## gaseous Ni(PF3)2, name: bis(trifluorophosphine)nickel
ωB97M-V//ωB97X-D3(BJ) results
weight of P-centered 3p orbitals in the relaxed anion's excess-electron orbital: 32 %
weight of Ni-centered 4s orbitals in the relaxed anion's excess-electron orbital: 28 %
weight of Ni-centered 3d orbitals in the relaxed anion's excess-electron orbital: 6 %
weight of F-centered 2p orbitals in the relaxed anion's excess-electron orbital: 5 %
fraction of the relaxed anion's excess-electron orbital outside the occupied free-atom shells: 23 %
root-mean-square radius of the excess electron's orbital at the optimized anion geometry: 2.3 angstrom

## gaseous PF2Br, name: bromodifluorophosphine
ωB97M-V//ωB97X-D3(BJ) results
weight of P-centered 3p orbitals in the relaxed anion's excess-electron orbital: 74 %
weight of F-centered 2p orbitals in the relaxed anion's excess-electron orbital: 13 %
weight of Br-centered 4p orbitals in the relaxed anion's excess-electron orbital: 12 %
root-mean-square radius of the excess electron's orbital at the optimized anion geometry: 1.7 angstrom